DFT results

HSE06@PBE predicts that ordered Hf0.75Zr0.25S0.25Se1.75 (space group Cm) has a calculated VBM–CBM gap of 1.03 eV.
PW91 gives PtNiGeSi (space group Pmc2_1) a calculated VBM–CBM gap of 0.00 eV.
HSE06 hybrid DFT gives Na2BiSbO4 (space group C2) a calculated VBM–CBM gap of 2.05 eV.
PBE+D3(BJ) gives a sheet of BiSbTe3 (space group P21/m) (1 layer) a calculated VBM–CBM gap of 0.88 eV.
HSE06@PBE gives a (010) slab of AgBi2S3Br (space group P2_1/m) (d_slab = 8.0 Å) a calculated VBM–CBM gap of 1.78 eV.
r2SCAN meta-GGA predicts that a (11-20) slab of MoSiC2 (space group P6_3mc) (d_slab = 6.1 Å) has a calculated VBM–CBM gap of 0.00 eV.
Experiment gives bulk AlP (adamantine, F-43m) a band gap of 2.41 eV (300 K). HSE06@PBE gives the (110) surface of zinc-blende AlP (space group F-43m) (7.8 Å film) a calculated VBM–CBM gap of 2.18 eV.
DFT (PBEsol) gives CsSrBr3 (space group Pnma) a calculated VBM–CBM gap of 4.57 eV.